First-principles data

- TiSeTe (R3m, rhombohedral): PBE+D3(BJ) volume 23.8 Å³/atom
- (0 1 0)-oriented CrB-type ZrSi surface, slab thickness = 19.9 Å: DFT-PBEsol work function 3.30 eV
- (10-10)-oriented ZrN surface (P63/mmc, hexagonal), slab thickness = 8.2 Å: DFT-PBE density of states within about 0.2 eV of the Fermi level 0.378 states/eV per atom
- TiVGe4 (F222), (110) surface, 6.4 Å film: DFT (r2SCAN) work function 4.48 eV
- Au2Ag (P-3m1), (11-20) surface, 7.2 Å film: PET-MAD-S 1.6 (machine-learned potential) surface energy 1.11 J/m2
- PbSn4Se5 (I4/mmm): SevenNet-l3i5 (machine-learned potential) volume 28.3 Å³/atom
- ordered Ta0.6Nb0.4C (R-3m, rhombohedral): DFT-PBEsol formation energy -0.66 eV/atom
- NiSi, (001) film, about 8 Å thick, with Al for the outermost Si: DFT-PBE mean distance to the nearest neighbour 2.283 Å, height between the outermost atoms 7.261 Å, distance from a replaced site to the nearest atom of the rest of the film 2.339 Å
- (10-10)-oriented ordered Ta0.5Nb0.5C surface (P-3m1, trigonal), slab thickness = 8.1 Å: DFT-PBEsol surface energy 2.26 J/m2
- Sb3As5O12 (P1, triclinic): PBE+D3(BJ) density 4.696 g/cm³, mean distance to the nearest neighbour 1.854 Å, lattice constant a 4.527 Å, lattice constant c 13.19 Å, mean distance from As to its 3 nearest neighbours 1.838 Å, mean distance from Sb to its 3 nearest neighbours 2.017 Å
- Hf3ZrSe4Te4 (Cm): PBE+D3(BJ) mean distance from Se to its 3 nearest neighbours 2.671 Å
- (11-20)-oriented HgMnSeTe surface (P3m1, trigonal), slab thickness = 4.4 Å: DFT (LDA) (remark: not the ground state) magnetic moment 1.25 μB/atom
- Cs5Ca2As3 (I4/mmm): DFT-PBE bulk modulus 17 GPa
- (1 1 0)-oriented face-centered tetragonal In surface, slab thickness = 4.9 Å: DFT (LDA) work function 4.14 eV [lab value: In (I4/mmm): work function 4.09 eV (polycrystal, photoelectric effect)]
- (0 1 0)-oriented monoclinic KO3Cl surface (P21/m, monoclinic), slab thickness = 8.4 Å: DFT (r2SCAN) surface energy 0.24 J/m2
- (1 0 0)-oriented ordered Ga0.8Al0.2P surface (I-4m2, tetragonal), slab thickness = 7.7 Å: PET-MAD-S 1.6 (machine-learned potential) surface energy 0.90 J/m2